Computed values

When Sr2AuP in R3m is calculated with PBEsol, the energy of formation is -0.81 eV/atom.
We ran r2SCAN on Li₂HPSe₄ in #1 and found that its mean electron mass is 1.21 m_e.
We ran HSE06 on In₂CuVS₄ in #38 and found that its calculated band gap is 0.00 eV.
When Bi₂RuTiO₆ in #12 is calculated with AM05 (remark: doubtful: it includes the strain energy of another functional's geometry), the energy of formation is -1.36 eV/atom.
We ran rev-vdW-DF2 on HfSn₃S₄Se₂Te₂ in #8 (-2.4% biaxial strain parallel to (001), zero out-of-plane strain) and found that its density of states within about 0.4 eV of the Fermi level is 0.276 states/eV per atom, its energy relative to the unstrained cell is 7.648 meV/atom and its mean in-plane stress, positive in tension is -1.968 GPa.
We ran HSE06 on HfRh₂Al₅ in #8 and found that its volume is 15.7 Å³/atom.
When Co₂Pt₅Pd₃Si₅ in #160 is calculated with r2SCAN, the density is 11.09 g/cm³, the mean distance to the nearest neighbour is 2.397 Å, the lattice constant a is 3.505 Å, the lattice constant c is 65.56 Å and the mean distance from the Pd site to its 8 nearest neighbours is 2.731 Å.
We ran HSE06 on strontium peroxide in #62 (at p = 10 GPa) and found that its calculated smallest direct gap is 6.223 eV.
When W4SeTe7 in Pm is calculated with LDA (remark: doubtful: it includes the strain energy of another functional's geometry), the energy of formation is -0.15 eV/atom.
When YNb₂Ru₃ in #123 is calculated with PBEsol, the density of states within about 0.2 eV of the Fermi level is 0.903 states/eV per atom.
We ran r2SCAN on PdNi₃Au₃In₅ in #156 and found that its energy of formation is -0.12 eV/atom.
We ran SevenNet-l3i5 (machine-learned potential) on MnCo₇ in #225 (at p = 3 GPa) and found that its volume is 10.2 Å³/atom.
We ran HSE06 on MoPt₄ in #139 and found that its volume is 15.0 Å³/atom.
We ran OFR2 on FeAg₂ in #62 (remark: doubtful: it includes the strain energy of another functional's geometry) and found that its energy of formation is 0.28 eV/atom.
When Si₂C₃ in #12 is calculated with r2SCAN, the mean electron mass is 0.56 m_e.
When Sc2ZnSb4 in P-4m2 is calculated with PET-MAD-S 1.6 (machine-learned potential), the volume is 24.1 Å³/atom.
When ordered Cd₀.₅Zn₀.₅Se₀.₈₇₅Te₀.₁₂₅ in #25 is calculated with r2SCAN, the volume is 26.4 Å³/atom.
When α-sodium monouranate (shear strain of +1.5% between the [010] and [100] directions) is calculated with HSE06, the calculated smallest direct gap is 3.892 eV and the hole mass (harmonic mean over directions) is 3.199 m_e.
When RuCu₃Al₈ in #21 (+1.2% biaxial strain parallel to (010)) is calculated with LDA, the density of states within about 0.4 eV of the Fermi level is 0.411 states/eV per atom.
When tetradymite-type Bi2Te2Se in R-3m (+3% uniaxial strain along [11-20]) is calculated with HSE06+D3, the volume is 32.9 Å³/atom.
We ran HSE06 on Fe₅Tl in #123 and found that its net moment is 2.37 μB/atom.
When AlGaO₃ in #15 (+0.8% biaxial strain parallel to (001)) is calculated with r2SCAN, the volume is 9.9 Å³/atom.
When CdMnOS in #129 is calculated with PBEsol (remark: not the ground state), the net moment is 1.09 μB/atom.
When C₁₄H₈N₂Se₃ in #29 is calculated with MS0, the mean electron mass is 2.95 m_e.
When HfTiZr2O2 in P1 (at 4.5 GPa) is calculated with HSE03, the volume is 14.5 Å³/atom.
When BaNiCu2 in R3m is calculated with MACE-MPA-0 (machine-learned potential), the elastic constant C44 is 7.92 GPa and the Poisson's ratio (Hill average) is 0.317.
When SbNO2F6 in Cmmm (at 8 GPa) is calculated with DD-r2SCANH, the calculated band gap is 9.53 eV.
When cubic Pt₃Al (-1% biaxial strain parallel to (111)) is calculated with r2SCAN, the lattice constant a is 3.876 Å, the density is 17.47 g/cm³, the mean distance to the nearest neighbour is 2.724 Å, the shortest distance from Pt to its first shell of neighbours is 2.724 Å, the longest distance from Pt to its first shell of neighbours is 2.757 Å and the strain normal to the (111) plane is 0.806 %. When unstrained Pt3Al (L1_2, Pm-3m) is measured, a = 3.877 Å. When unstrained Pt3Al (phase not stated) is measured, the density is 17.453 g/cm³ (X-ray).
We ran PET-OMAD-S+D3(BJ) (machine-learned potential) on ordered Ga₀.₅Al₀.₅Sb in #115 (ordered P4̄m2 structure with 67% unlike-atom pairs) and found that its volume is 27.9 Å³/atom.
We ran vdW-DF-C09 on HfNb₂MoC₄ in #12 (-1.5% uniaxial deformation along [001]) and found that its volume is 11.1 Å³/atom.
When Nb₂RuPt₃Si₄ in #115 (at p = 15 GPa) is calculated with r2SCAN, the volume is 14.5 Å³/atom.
When GeMg₄O₅ in #139 (keeping the CdMg₄O₅ lattice) is calculated with mTASK (remark: doubtful: the gap is so narrow that the bands may be crossed or inverted), the calculated smallest direct gap is 0.029 eV.